amorphous Si3N4 with surface densities of 4.3 NH2 and 4.3 NH per nm², reaction N-H* + Hf(NO3)4 → N-Hf(NO3)3* + HNO3 at a full inhibitor layer of acetic acid (bound by AcOH + NH2* → C2H3O2* + NH3; 4.3 per nm²), less one molecule per cell,, in-plane cell area 1.16 nm²
functional: HSE06-D3(BJ)//r2SCAN+rVV10
remark: not checked against measurements; its edge-sharing tetrahedra may be unusually reactive; one patch of a glass that a learned potential made; the slab has a lower form
transition-state energy (relative to the separated reactants): 0.20 eV
activation barrier (from the adsorbed state): 1.35 eV
shift of the transition-state energy by the inhibitor (inhibited less uninhibited surface, each at its best site): 1.00 eV
reaction energy (from the separated reactants to the adsorbed products): -0.71 eV
reaction energy (from the separated reactants to the separated products): -0.24 eV

amorphous SiO2 with 4.1×10¹⁴ OH/cm², reaction O-[C8H11O2Si]* + Hf(NMe2)4 → O-Hf(NMe2)3* + [C8H11O2Si]NMe2 (Hf(NMe2)4 = tetrakis(dimethylamido)hafnium) at a full inhibitor layer of trimethoxy(phenyl)silane (bound by SiPh(OMe)3 + H* → SiC8H11O2* + CH4O; 2.1 per nm²), less one molecule per cell,, in-plane cell area 1.45 nm²
functional: rev-vdW-DF2//r2SCAN+rVV10
remark: not checked against measurements; from a constrained structure, not a true saddle; one patch of a glass that a learned potential made; the reference layer relaxed to a lower form; the slab has a lower form
transition-state energy (relative to the separated reactants): 0.24 eV
activation barrier (from the adsorbed state): 1.16 eV

clean ruthenium (0001) surface, reaction HfCpCl3 → Hf(C5H5)Cl2* + Cl* (HfCpCl3 = trichloro(cyclopentadienyl)hafnium) at a full inhibitor layer of butanethiol (bound by BuSH → C4H9S* + ½ H2; 5.7 per nm²), less one molecule per cell,, in-plane cell area 1.57 nm²
functional: rev-vdW-DF2//r2SCAN+rVV10
remark: not checked against measurements; the inhibitors move aside, over an unknown barrier; the top may be a constrained point on the way into the layer
transition-state energy (relative to the separated reactants): 0.77 eV
shift of the transition-state energy by the inhibitor (inhibited less uninhibited surface, each at its best site): 3.15 eV

bare W(110), reaction Hf(NMe2)4 → C8H23HfN4* + H* (by C-H scission; Hf(NMe2)4 = tetrakis(dimethylamido)hafnium) at a full inhibitor layer of ethanol (bound by EtOH → C2H5O* + ½ H2; 6.7 per nm²), 1.48 nm² cell
functional: r2SCAN+rVV10
remark: not checked against measurements; an unconfirmed saddle; the inhibitors move aside, over an unknown barrier
transition-state energy (relative to the separated reactants): 1.44 eV
activation barrier (from the adsorbed state): 2.17 eV
shift of the transition-state energy by the inhibitor (inhibited less uninhibited surface, each at its best site): 5.06 eV

clean molybdenum (110) surface, reaction Hf(NMe2)4 → Hf(NMe2)3* + NMe2* (Hf(NMe2)4 = tetrakis(dimethylamido)hafnium) at a full inhibitor layer of butylphosphonic acid (bound by BuPO3H2 → PC4H10O3* + ½ H2; 5.9 per nm²), in-plane cell area 1.54 nm²
functional: r2SCAN+rVV10
remark: not checked against measurements; a structure isn't fully relaxed; a surface atom is drawn up, over an unknown barrier; an inhibitor lifts off the surface, over an unknown barrier; includes a rearrangement of the surface; its electronic state is in doubt; the inhibitors move aside, over an unknown barrier; the top may be a constrained point on the way into the layer
transition-state energy (relative to the separated reactants): 6.23 eV
shift of the transition-state energy by the inhibitor (inhibited less uninhibited surface, each at its best site): 9.42 eV

x = 1.5 composition of a-SiOₓ modeled by Si44O66, reaction Si-O + HF → Si-F + H-O of one molecule with one Si-O bond, attack on Si bonded to 3 O and 1 Si, at one 1.65 Å bond chosen for a low-energy TS, the leaving O linking 2 Si at 136°
functional: rev-vdW-DF2 on r2SCAN+rVV10 geometries
remark: barely checked against measurements; the glass is a bond-switching model; probably about 0.2 eV too low, to judge by coupled cluster on molecules; the highest of 2 saddles
transition-state energy (relative to the free gas and the empty glass): 0.39 eV
activation barrier (from the molecule's lowest state beside the bond): 0.73 eV

bare Cu(111), reaction [C8H20NSi]* + Hf(NMe2)4 → NMe2* + [C8H20NSi]Hf(NMe2)3* (Hf(NMe2)4 = tetrakis(dimethylamido)hafnium) at a full inhibitor layer of butyl(dimethylamino)dimethylsilane (bound by SiMe2(nBu)(NMe2) → SiC8H20N* + ½ H2; 1.3 per nm²), 1.48 nm² cell
functional: optB88-vdW//r2SCAN+rVV10
remark: not checked against measurements; from a constrained structure, not a true saddle
transition-state energy (relative to the separated reactants): 1.01 eV
activation barrier (from the adsorbed state): 2.10 eV

amorphous HfO2 with 6.7×10¹⁴ OH/cm², reaction O-H* + HfCl4 → O-HfCl3* + HCl at a full inhibitor layer of (dimethylamino)trimethylsilane (bound by SiMe3(NMe2) + H* → SiC3H9* + C2H7N; 2.5 per nm²), in-plane cell area 1.19 nm²
functional: HSE06-D3(BJ)//r2SCAN+rVV10
remark: not checked against measurements; one patch of a glass that a learned potential made
transition-state energy (relative to the separated reactants): -0.48 eV
activation barrier (from the adsorbed state): 1.03 eV
shift of the transition-state energy by the inhibitor (inhibited less uninhibited surface, each at its best site): 1.29 eV
reaction energy (from the separated reactants to the adsorbed products): -0.75 eV
reaction energy (from the separated reactants to the separated products): -0.58 eV